We ran DFT (PBE) on C15 Ni2La (+1.5% (111) biaxial strain, out-of-plane dimension fixed) and found that its avg. NN distance rNN is 2.767 Å, its minimum first-shell distance around La is 3.059 Å and its first-shell La bond distance (max.) is 3.229 Å. We ran DFT (PBEsol) on Zr2LaNaO6 (Imm2) (+3.6% (001) biaxial strain, out-of-plane dimension fixed) and found that its avg. NN distance rNN is 2.178 Å, its minimum first-shell distance around La is 2.393 Å and its first-shell La bond distance (max.) is 2.479 Å. We ran DFT (PBE) on Al2In4N3P3 (Cm) (sheared by +6.75% between the [010] and [100] axes) and found that its avg. NN distance rNN is 2.134 Å, its minimum first-shell distance around Al is 1.878 Å and its first-shell Al bond distance (max.) is 2.010 Å. We ran DFT (PBE) on AlGa2BAs4 (Pm) (ε = +1.5% along [100], all other strain components zero) and found that its avg. NN distance rNN is 2.309 Å, its minimum first-shell distance around Al is 2.453 Å and its first-shell Al bond distance (max.) is 2.485 Å. We ran DFT (PBE) on NiCo5Ti4 (P4/mmm) (ε = +2.4% along [100], all other strain components zero) and found that its avg. NN distance rNN is 2.544 Å, its minimum first-shell distance around Co is 2.506 Å and its first-shell Co bond distance (max.) is 3.074 Å. We ran DFT (PBE) on a sheet of Cu2Sb2Se5 (+2% biaxial strain in its plane) and found that its avg. NN distance rNN is 2.705 Å, its thickness excluding van der Waals radii is 12.34 Å, its minimum first-shell distance around Cu is 2.626 Å and its first-shell Cu bond distance (max.) is 2.686 Å. We ran DFT (PBEsol) on a two-dimensional structure of tin monosulfide (+1.5% in-plane biaxial strain) and found that its avg. NN distance rNN is 2.555 Å, its thickness excluding van der Waals radii is 2.783 Å, its minimum first-shell distance around S is 2.555 Å and its first-shell S bond distance (max.) is 3.100 Å. When Zn5CdS5Se (P3m1) (+2% (11-20) biaxial strain, out-of-plane dimension fixed) is calculated with DFT (PBE), the avg. NN distance rNN is 2.413 Å, the minimum first-shell distance around Se is 2.470 Å and the first-shell Se bond distance (max.) is 2.518 Å. We ran DFT (LDA) on RuCoGeSi (Pmn2_1) (in the CoNiGeSi lattice) and found that its avg. NN distance rNN is 2.264 Å and its ⟨dNN⟩ (Ru site, 10-fold coordination) is 2.496 Å. We ran DFT (PBEsol) on ZnCd4O5 (R-3m) (+1.6% (0001) biaxial strain, out-of-plane dimension fixed) and found that its avg. NN distance rNN is 2.320 Å, its minimum first-shell distance around Zn is 2.222 Å and its first-shell Zn bond distance (max.) is 2.222 Å. We ran PBE+D3(BJ) on iron(II) sulfide (P4/nmm) (+1.6% (001) biaxial strain, out-of-plane dimension fixed) and found that its avg. NN distance rNN is 2.177 Å, its minimum first-shell distance around S is 2.177 Å and its first-shell S bond distance (max.) is 2.177 Å. We ran DFT (PBE) on Ag2BrI (C2/m) (sheared by +1.2% between the [010] and [100] axes) and found that its avg. NN distance rNN is 2.891 Å, its minimum first-shell distance around I is 2.910 Å and its first-shell I bond distance (max.) is 3.162 Å. When Bi4O3S3 (P2/m) (on the lattice of Y4O3S3) is calculated with DFT (r2SCAN), the avg. NN distance rNN is 2.406 Å and the ⟨dNN⟩ (Bi site, 6-fold coordination) is 2.583 Å. We ran DFT (PBE) on CoWP (Pnma) (+1.5% shear strain between [100] and [010]) and found that its avg. NN distance rNN is 2.251 Å, its minimum first-shell distance around W is 2.383 Å and its first-shell W bond distance (max.) is 3.094 Å. We ran DFT (PBEsol) on a two-dimensional structure of BePTe3 and found that its avg. NN distance rNN is 2.455 Å, its thickness excluding van der Waals radii is 3.330 Å, its lattice parameter a is 6.559 Å and its mean first-shell distance ⟨R⟩ for the Te site is 2.465 Å. We ran DFT (r2SCAN) on chromium niobate (Cmcm) (in the CrVO4 lattice) and found that its avg. NN distance rNN is 1.853 Å and its ⟨dNN⟩ (Nb site, 4-fold coordination) is 1.848 Å.